Simulation summary

PBE0-D3(BJ) gives the gas-phase reaction HfCl2(OiPr)2 → HfCl2(OiPr) + OiPr an initial-state Hf-O bond length for the ligand that is lost of 1.879 angstrom, a sum of Wiberg-Mayer bond orders to the leaving ligand of 1.10, a relaxed force constant of the dissociating bond of 447 N/m, a net Bader charge on the leaving group in the reactant of -0.60 e and a vertical bond dissociation energy, electronic energy only of 538 kJ/mol.
PBE0-D3(BJ) gives the gas-phase reaction Hf(NMe2)3(OSiMe3) → Hf(NMe2)3 + OSiMe3 an initial-state Hf-O bond length for the ligand that is lost of 1.950 angstrom, a sum of Wiberg-Mayer bond orders to the leaving ligand of 0.90, a relaxed force constant of the dissociating bond of 343 N/m, a net Bader charge on the leaving group in the reactant of -0.70 e and a vertical bond dissociation energy, electronic energy only of 596 kJ/mol.
PBE0-D3(BJ) predicts that the gas-phase reaction Hf(NMe2)3(OPh) → Hf(NMe2)3 + OPh has an initial-state Hf-O bond length for the ligand that is lost of 1.966 angstrom, a sum of Wiberg-Mayer bond orders to the leaving ligand of 0.82, a relaxed force constant of the dissociating bond of 294 N/m, a net Bader charge on the leaving group in the reactant of -0.72 e and a vertical bond dissociation energy, electronic energy only of 472 kJ/mol.
PBE0-D3(BJ) predicts that the gas-phase reaction Hf(MeCp)(OtBu)3 → Hf(MeCp)(OtBu)2 + OtBu has an initial-state Hf-O bond length for the ligand that is lost of 1.934 angstrom, a sum of Wiberg-Mayer bond orders to the leaving ligand of 0.95, a relaxed force constant of the dissociating bond of 302 N/m, a net Bader charge on the leaving group in the reactant of -0.67 e and a vertical bond dissociation energy, electronic energy only of 507 kJ/mol.
PBE0-D3(BJ) gives the gas-phase reaction HfCl3(OSiH3) → HfCl3 + OSiH3 an initial-state Hf-O bond length for the ligand that is lost of 1.886 angstrom, a sum of Wiberg-Mayer bond orders to the leaving ligand of 1.08, a relaxed force constant of the dissociating bond of 449 N/m, a net Bader charge on the leaving group in the reactant of -0.61 e and a vertical bond dissociation energy, electronic energy only of 600 kJ/mol.